Relaxed structures from a DFT study of MgCp2 adsorbed on bare In0.5Ga0.5As(110)

They can include metastable forms and reference structures, such as a clean host or a free molecule. Learned potentials proposed many of the starting structures, and made any amorphous part.

A slab (As30C10Ga15H10In15Mg), relaxed in r2SCAN+rVV10 with the first 24 atoms held:
81
Lattice="10.1604 0 0 -0.0606 14.3474 0 0 0 30" pbc="T T F"
As 9.29 2.441 5
As 2.495 7.223 5.001
As 5.863 12.005 5.002
As 2.868 0.101 5.187
As 6.235 4.884 5.186
As 9.6 9.665 5.185
In 0.324 0.246 5.726
In 3.692 5.027 5.726
In 7.057 9.808 5.729
Ga 7.025 2.679 5.833
Ga 0.23 7.46 5.834
Ga 3.598 12.243 5.835
As 5.894 1.146 7.337
In 0.028 3.471 7.277
As 9.26 5.927 7.338
In 3.393 8.253 7.279
As 2.467 10.711 7.339
In 6.761 13.036 7.279
Ga 3.418 1.101 7.382
Ga 6.785 5.884 7.382
Ga -0.008 10.668 7.379
As 2.648 3.445 7.492
As 6.013 8.226 7.495
As 9.381 13.01 7.493
As 5.924 4.773 9.447
As 9.306 9.527 9.419
As 2.489 14.332 9.425
In 6.848 2.319 9.475
As 9.47 2.274 9.535
Ga 3.439 4.689 9.492
In 0.045 7.063 9.527
As 2.677 7.057 9.533
Ga 6.83 9.461 9.486
As 6.045 11.822 9.526
In 3.423 11.886 9.474
Ga 0.006 14.255 9.481
As 9.273 13.044 11.444
As 2.504 3.5 11.473
Ga 3.51 8.331 11.497
As 5.96 8.315 11.502
As 6.046 0.998 11.592
Ga 0.025 3.461 11.606
As 2.635 10.619 11.624
Ga 6.812 13.017 11.566
In 3.424 1.052 11.679
In 6.842 5.833 11.7
As 9.461 5.815 11.699
In -0.002 10.57 11.69
Ga 7.102 2.539 13.115
Ga 3.713 12.182 13.129
In 0.293 0.2 13.216
In 3.7 4.964 13.229
In 7.075 9.852 13.289
As 2.662 7.319 13.534
Ga 0.219 7.163 13.57
As 9.427 2.518 13.77
As 6.055 12.198 13.771
As 6.154 4.599 13.973
As 9.537 9.453 13.978
As 2.703 14.219 13.966
H 6.119 7.743 15.014
H 9.065 5.77 15.149
H 1.064 4.202 15.153
C 10.058 6.088 15.467
C 0.968 5.144 15.673
H 4.949 10.084 15.752
C 5.581 7.947 15.933
Mg 3.252 7.563 16.031
C 4.952 9.158 16.309
C 0.091 7.134 16.438
H 9.583 7.967 16.599
C 1.798 5.621 16.67
H 5.712 5.974 16.955
C 5.346 6.99 16.951
H 2.654 5.102 17.085
C 1.254 6.876 17.146
C 4.328 8.951 17.568
H 1.6 7.436 18.007
C 4.577 7.614 17.965
H 3.792 9.696 18.137
H 4.252 7.152 18.886

A slab (As30C10Ga15H10In15Mg), relaxed in r2SCAN+rVV10 with the first 24 atoms held:
81
Lattice="10.1604 0 0 -0.0606 14.3474 0 0 0 30" pbc="T T F"
As 9.29 2.441 5
As 2.495 7.223 5.001
As 5.863 12.005 5.002
As 2.868 0.101 5.187
As 6.235 4.884 5.186
As 9.6 9.665 5.185
In 0.324 0.246 5.726
In 3.692 5.027 5.726
In 7.057 9.808 5.729
Ga 7.025 2.679 5.833
Ga 0.23 7.46 5.834
Ga 3.598 12.243 5.835
As 5.894 1.146 7.337
In 0.028 3.471 7.277
As 9.26 5.927 7.338
In 3.393 8.253 7.279
As 2.467 10.711 7.339
In 6.761 13.036 7.279
Ga 3.418 1.101 7.382
Ga 6.785 5.884 7.382
Ga -0.008 10.668 7.379
As 2.648 3.445 7.492
As 6.013 8.226 7.495
As 9.381 13.01 7.493
As 5.901 4.778 9.427
As 9.306 9.544 9.441
As 2.497 14.321 9.423
In 6.844 2.333 9.466
As 9.466 2.263 9.526
Ga 3.422 4.687 9.509
In 0.051 7.084 9.496
As 2.68 7.061 9.539
Ga 6.821 9.461 9.496
As 6.049 11.823 9.523
In 3.426 11.869 9.488
Ga 0.019 14.248 9.477
As 2.517 3.524 11.504
Ga 3.524 8.279 11.535
As 5.975 8.348 11.531
Ga 6.818 13.039 11.546
As 9.282 13.054 11.453
As 6.046 1.012 11.57
Ga 0.06 3.426 11.59
As 9.37 5.761 11.607
In 3.423 1.075 11.663
In 6.737 5.825 11.699
In 0.04 10.598 11.707
As 2.676 10.605 11.663
Ga 7.088 2.557 13.097
Ga 0.186 7.341 13.135
Ga 3.746 12.233 13.129
In 0.296 0.225 13.217
In 7.025 9.864 13.418
In 3.514 4.816 13.534
As 2.563 7.263 13.545
As 9.419 2.538 13.755
As 6.094 12.28 13.752
As 6.11 4.588 13.944
As 9.537 9.432 14.007
As 2.707 14.252 13.963
H 4.524 9.525 14.232
H 6.209 7.396 14.471
C 4.946 9.138 15.148
H 0.38 4.601 15.28
C 5.803 8 15.271
H 2.637 3.145 15.363
C 2.525 4.167 15.72
C 1.276 4.856 15.828
Mg 3.649 7.376 15.906
C 4.538 9.52 16.447
C 3.431 4.788 16.632
C 5.924 7.702 16.65
H 3.897 10.355 16.688
C 1.409 5.876 16.753
H 4.433 4.448 16.856
H 0.636 6.571 17.051
H 6.515 6.899 17.066
C 2.745 5.838 17.273
C 5.145 8.632 17.369
H 3.11 6.382 18.139
H 5.044 8.675 18.444

A slab (As30C10Ga15H10In15Mg), relaxed in r2SCAN+rVV10 with the first 24 atoms held:
81
Lattice="10.1604 0 0 -0.0606 14.3474 0 0 0 30" pbc="T T F"
As 9.29 2.441 5
As 2.495 7.223 5.001
As 5.863 12.005 5.002
As 2.868 0.101 5.187
As 6.235 4.884 5.186
As 9.6 9.665 5.185
In 0.324 0.246 5.726
In 3.692 5.027 5.726
In 7.057 9.808 5.729
Ga 7.025 2.679 5.833
Ga 0.23 7.46 5.834
Ga 3.598 12.243 5.835
As 5.894 1.146 7.337
In 0.028 3.471 7.277
As 9.26 5.927 7.338
In 3.393 8.253 7.279
As 2.467 10.711 7.339
In 6.761 13.036 7.279
Ga 3.418 1.101 7.382
Ga 6.785 5.884 7.382
Ga -0.008 10.668 7.379
As 2.648 3.445 7.492
As 6.013 8.226 7.495
As 9.381 13.01 7.493
As 5.931 4.776 9.448
As 9.303 9.525 9.422
As 2.485 14.34 9.434
In 6.843 2.321 9.48
As 9.47 2.283 9.542
Ga 3.444 4.69 9.5
In 0.059 7.066 9.5
As 2.683 7.054 9.531
Ga 6.822 9.455 9.488
As 6.038 11.819 9.525
In 3.413 11.885 9.481
Ga 0.009 14.264 9.472
As 9.244 13.027 11.418
As 2.585 3.603 11.54
As 5.926 8.287 11.476
As 6.008 0.983 11.582
Ga 0.132 3.508 11.553
Ga 3.466 8.229 11.582
As 2.656 10.584 11.617
Ga 6.779 12.998 11.58
In 3.386 1.109 11.679
In 6.803 5.815 11.734
As 9.447 5.827 11.684
In 0.028 10.588 11.676
Ga 6.962 2.57 13.114
Ga 3.7 12.159 13.132
In 0.31 0.097 13.208
Ga 0.404 7.425 13.17
In 7.037 9.816 13.244
As 9.342 2.408 13.58
In 3.518 4.997 13.597
As 2.741 7.491 13.781
As 6.042 12.166 13.786
As 6.121 4.626 13.998
As 9.508 9.46 13.981
As 2.707 14.218 13.973
H 2.05 2.994 14.673
H 0.152 5.006 14.683
C 2.05 3.915 15.252
C 0.948 4.848 15.404
Mg 10.032 2.967 16.084
C 2.98 4.214 16.295
H 9.122 0.032 16.486
H 3.867 3.636 16.514
C 1.271 5.703 16.468
H 0.678 6.548 16.788
C 2.508 5.317 17.008
C 9.345 0.925 17.054
H 7.36 1.934 17.173
C 8.413 1.926 17.417
H 1.363 0.716 17.49
C 0.449 1.285 17.586
H 3.008 5.789 17.84
C 9.099 2.905 18.185
C 0.295 2.505 18.292
H 8.661 3.785 18.631
H 1.076 3.039 18.814

A slab (As30C10Ga15H10In15Mg), relaxed in r2SCAN+rVV10 with the first 24 atoms held:
81
Lattice="10.1604 0 0 -0.0606 14.3474 0 0 0 30" pbc="T T F"
As 9.29 2.441 5
As 2.495 7.223 5.001
As 5.863 12.005 5.002
As 2.868 0.101 5.187
As 6.235 4.884 5.186
As 9.6 9.665 5.185
In 0.324 0.246 5.726
In 3.692 5.027 5.726
In 7.057 9.808 5.729
Ga 7.025 2.679 5.833
Ga 0.23 7.46 5.834
Ga 3.598 12.243 5.835
As 5.894 1.146 7.337
In 0.028 3.471 7.277
As 9.26 5.927 7.338
In 3.393 8.253 7.279
As 2.467 10.711 7.339
In 6.761 13.036 7.279
Ga 3.418 1.101 7.382
Ga 6.785 5.884 7.382
Ga -0.008 10.668 7.379
As 2.648 3.445 7.492
As 6.013 8.226 7.495
As 9.381 13.01 7.493
As 5.944 4.744 9.428
As 9.276 9.571 9.425
In 6.837 2.278 9.521
As 9.467 2.277 9.527
Ga 3.469 4.681 9.479
As 2.673 7.038 9.523
In 0.048 7.126 9.465
Ga 6.798 9.464 9.481
As 6.041 11.828 9.532
In 3.418 11.883 9.478
Ga 0.006 14.254 9.508
As 2.494 14.338 9.451
As 5.905 8.238 11.44
As 2.584 3.524 11.477
Ga 0.132 3.575 11.472
As 9.237 13.12 11.525
As 9.431 5.864 11.617
Ga 3.446 8.227 11.562
As 2.592 10.55 11.579
Ga 6.752 13.003 11.605
In 3.46 1.041 11.716
As 6.085 1.007 11.673
In 6.798 5.768 11.714
In -0.027 10.657 11.679
Ga 0.366 7.419 13.124
Ga 3.623 12.093 13.109
In 7.021 9.744 13.206
In 0.304 0.235 13.342
In 3.696 5.039 13.271
Ga 7.063 2.328 13.512
As 9.511 2.627 13.55
As 5.945 12.038 13.746
As 2.708 7.403 13.771
As 6.155 4.592 13.985
As 9.497 9.456 13.956
As 2.724 14.166 13.996
H 7.744 13.624 14.727
H 5.789 0.97 15.172
H 9.038 6.655 15.293
C 7.837 0.146 15.366
C 6.837 1.188 15.374
H 1.319 5.604 15.806
Mg 9.11 3.698 15.907
C 9.304 5.997 16.109
C 8.802 0.431 16.305
C 7.219 2.082 16.449
C 0.419 5.444 16.382
H 9.621 14.187 16.526
H 6.612 2.896 16.825
C 8.421 1.629 16.989
C 8.412 5.571 17.128
H 7.368 5.838 17.203
C 0.313 4.668 17.565
H 8.923 2.042 17.855
H 1.12 4.134 18.046
C 9.138 4.761 18.03
H 8.742 4.297 18.921

A slab (As30C10Ga15H10In15Mg), relaxed in r2SCAN+rVV10 with the first 24 atoms held:
81
Lattice="10.1604 0 0 -0.0606 14.3474 0 0 0 30" pbc="T T F"
As 9.29 2.441 5
As 2.495 7.223 5.001
As 5.863 12.005 5.002
As 2.868 0.101 5.187
As 6.235 4.884 5.186
As 9.6 9.665 5.185
In 0.324 0.246 5.726
In 3.692 5.027 5.726
In 7.057 9.808 5.729
Ga 7.025 2.679 5.833
Ga 0.23 7.46 5.834
Ga 3.598 12.243 5.835
As 5.894 1.146 7.337
In 0.028 3.471 7.277
As 9.26 5.927 7.338
In 3.393 8.253 7.279
As 2.467 10.711 7.339
In 6.761 13.036 7.279
Ga 3.418 1.101 7.382
Ga 6.785 5.884 7.382
Ga -0.008 10.668 7.379
As 2.648 3.445 7.492
As 6.013 8.226 7.495
As 9.381 13.01 7.493
As 5.926 4.76 9.432
As 9.29 9.563 9.439
As 2.501 14.334 9.442
In 6.847 2.3 9.489
As 9.471 2.258 9.521
Ga 3.442 4.687 9.483
In 0.051 7.109 9.47
As 2.673 7.055 9.532
Ga 6.806 9.483 9.479
As 6.044 11.846 9.544
In 3.416 11.876 9.492
Ga 0.016 14.243 9.498
As 2.536 3.515 11.467
As 5.885 8.297 11.456
As 9.295 13.122 11.517
As 6.072 1.023 11.645
Ga 0.071 3.445 11.562
As 9.431 5.782 11.585
Ga 3.421 8.245 11.587
As 2.632 10.592 11.647
Ga 6.831 13.033 11.595
In 3.437 1.057 11.708
In 6.809 5.848 11.681
In 0.004 10.647 11.698
Ga 7.147 2.623 13.123
Ga 0.328 7.331 13.098
In 3.667 5.036 13.228
In 7.013 9.8 13.222
Ga 3.682 12.185 13.152
In 0.256 0.206 13.442
As 9.489 2.642 13.751
As 2.66 7.375 13.777
As 6.033 12.15 13.78
As 9.479 9.36 13.937
As 6.137 4.664 13.96
As 2.737 14.243 13.995
H 8.985 12.051 14.537
C 9.474 12.651 15.289
H 8.216 0.112 15.406
C 9.045 13.943 15.739
H 0.981 11.344 15.961
C 0.423 12.261 16.078
C 9.897 14.331 16.806
H 6.573 10.328 16.855
C 0.682 13.299 17.007
H 9.903 0.915 17.349
Mg 8.712 12.375 17.458
H 5.726 12.765 17.587
C 6.949 10.904 17.687
H 1.49 13.315 17.724
C 6.499 12.191 18.077
H 8.506 9.565 18.559
C 7.972 10.504 18.585
C 7.244 12.588 19.218
C 8.156 11.546 19.532
H 7.126 13.513 19.763
H 8.848 11.536 20.36

A slab (As30C10Ga15H10In15Mg), relaxed in r2SCAN+rVV10 with the first 24 atoms held:
81
Lattice="10.1604 0 0 -0.0606 14.3474 0 0 0 30" pbc="T T F"
As 9.29 2.441 5
As 2.495 7.223 5.001
As 5.863 12.005 5.002
As 2.868 0.101 5.187
As 6.235 4.884 5.186
As 9.6 9.665 5.185
In 0.324 0.246 5.726
In 3.692 5.027 5.726
In 7.057 9.808 5.729
Ga 7.025 2.679 5.833
Ga 0.23 7.46 5.834
Ga 3.598 12.243 5.835
As 5.894 1.146 7.337
In 0.028 3.471 7.277
As 9.26 5.927 7.338
In 3.393 8.253 7.279
As 2.467 10.711 7.339
In 6.761 13.036 7.279
Ga 3.418 1.101 7.382
Ga 6.785 5.884 7.382
Ga -0.008 10.668 7.379
As 2.648 3.445 7.492
As 6.013 8.226 7.495
As 9.381 13.01 7.493
As 5.939 4.757 9.435
As 9.289 9.559 9.431
As 2.485 14.325 9.429
In 6.844 2.294 9.495
As 9.47 2.269 9.526
Ga 3.459 4.689 9.476
As 2.677 7.047 9.531
In 0.051 7.11 9.475
Ga 6.808 9.472 9.48
As 6.04 11.833 9.533
In 3.416 11.872 9.488
Ga 0.005 14.241 9.518
Ga 0.137 3.524 11.497
As 2.579 3.506 11.466
As 5.905 8.286 11.466
As 9.275 13.114 11.534
As 6.03 0.98 11.617
As 9.45 5.833 11.632
Ga 3.44 8.244 11.574
As 2.62 10.574 11.621
Ga 6.819 12.993 11.595
In 3.393 1.008 11.708
In 6.821 5.834 11.689
In -0.008 10.65 11.686
Ga 7.05 2.573 13.11
Ga 0.352 7.411 13.145
Ga 3.672 12.15 13.134
In 3.661 5.05 13.235
In 7.034 9.793 13.238
As 9.435 2.521 13.534
In 0.148 0.058 13.603
As 2.697 7.402 13.779
As 6.012 12.117 13.766
As 6.126 4.636 13.97
As 9.504 9.449 13.975
As 2.693 14.191 13.969
H 8.979 6.011 15.209
H 9.053 12.675 15.248
H 6.962 14.339 15.358
C 9.082 13.695 15.622
C 7.988 0.165 15.811
H 1.397 5.472 15.816
Mg 9.565 3.144 16.05
C 9.343 5.485 16.082
C 0.529 5.18 16.391
C -0.045 14.22 16.464
H 0.935 13.789 16.603
C 8.301 1.16 16.731
C 9.674 0.991 17.129
C 8.524 4.955 17.109
H 7.596 1.867 17.155
H 7.449 5.037 17.163
C 0.545 4.462 17.616
H 0.02 1.518 17.928
H 1.427 4.11 18.131
C 9.368 4.33 18.061
H 9.047 3.846 18.972

A slab (As30C10Ga15H10In15Mg), relaxed in r2SCAN+rVV10 with the first 24 atoms held:
81
Lattice="10.1604 0 0 -0.0606 14.3474 0 0 0 30" pbc="T T F"
As 9.29 2.441 5
As 2.495 7.223 5.001
As 5.863 12.005 5.002
As 2.868 0.101 5.187
As 6.235 4.884 5.186
As 9.6 9.665 5.185
In 0.324 0.246 5.726
In 3.692 5.027 5.726
In 7.057 9.808 5.729
Ga 7.025 2.679 5.833
Ga 0.23 7.46 5.834
Ga 3.598 12.243 5.835
As 5.894 1.146 7.337
In 0.028 3.471 7.277
As 9.26 5.927 7.338
In 3.393 8.253 7.279
As 2.467 10.711 7.339
In 6.761 13.036 7.279
Ga 3.418 1.101 7.382
Ga 6.785 5.884 7.382
Ga -0.008 10.668 7.379
As 2.648 3.445 7.492
As 6.013 8.226 7.495
As 9.381 13.01 7.493
As 5.951 4.743 9.431
As 9.276 9.572 9.425
In 6.839 2.275 9.523
As 9.47 2.272 9.522
Ga 3.477 4.681 9.476
As 2.675 7.035 9.522
In 0.05 7.128 9.462
Ga 6.799 9.46 9.483
As 6.041 11.824 9.532
In 3.419 11.881 9.479
Ga 0.01 14.249 9.51
As 2.498 14.337 9.454
As 5.907 8.229 11.442
As 2.599 3.523 11.474
Ga 0.15 3.58 11.45
As 9.239 13.117 11.528
As 9.436 5.862 11.611
Ga 3.448 8.223 11.562
As 2.59 10.545 11.578
Ga 6.753 12.999 11.605
In 3.465 1.037 11.722
As 6.092 1.006 11.68
In 6.804 5.758 11.724
In -0.028 10.652 11.683
Ga 0.369 7.411 13.125
Ga 3.616 12.089 13.108
In 7.02 9.738 13.208
In 3.708 5.033 13.276
In 0.295 0.233 13.354
Ga 7.088 2.326 13.514
As 9.53 2.636 13.524
As 5.938 12.031 13.744
As 2.712 7.397 13.77
As 6.165 4.583 14.004
As 9.496 9.446 13.96
As 2.72 14.162 13.998
H 7.781 13.57 14.669
H 5.868 0.936 15.188
C 7.909 0.086 15.314
C 6.923 1.139 15.368
H 9.183 6.614 15.385
H 1.465 5.543 15.834
Mg 9.252 3.631 15.913
C 8.903 0.341 16.232
C 9.456 5.927 16.175
C 7.345 2.007 16.448
C 0.572 5.364 16.416
H 9.712 14.074 16.429
C 8.557 1.533 16.945
H 6.759 2.823 16.852
C 8.575 5.469 17.19
H 7.533 5.737 17.286
C 0.48 4.551 17.574
H 9.085 1.921 17.807
H 1.292 4.002 18.029
C 9.31 4.631 18.058
H 8.924 4.14 18.94
